Computed values

a-SiO2 functionalized with OH at 4.1 groups/nm², Sn atom (in Br2Sn; bonded to 2 Br, and to 2 O of the surface) of the adsorbed product of the step O-H* + O-SnBr3* → (O)2SnBr2* + HBr (earlier: SnBr4 binds at O-H and loses Br as HBr), coverage 0.69 per nm² by PBEsol ΔSCF on r²SCAN+rVV10 geometries (remark: not checked against measurements; one small patch, and a learned potential made the glass; the surface is metastable, as it has a lower form; the product may have lower forms) -> ΔBE(Sn 3d5/2) vs. gas-phase SnBr4 (reference Sn bonded to 4 Br) -0.22 eV
Ge(100)-(2×1), with one OH and one H on each dimer, and every OH on the same side of the row, Sn atom (in C6H18N3Sn; bonded to 3 N, and to O of the surface) of the adsorbed product of the step O-H* + Sn(NMe2)4 → O-Sn(NMe2)3* + HNMe2, coverage 0.78 per nm² by PBEsol ΔSCF on r²SCAN+rVV10 geometries (remark: not checked against measurements; the product may have lower forms; less sure, as electrons probably drifted into a level that the hole pulls down) -> ΔBE of Sn 3d5/2 vs. 4-fold N-coordinated Sn in gas-phase Sn(N(CH3)2)4 -0.34 eV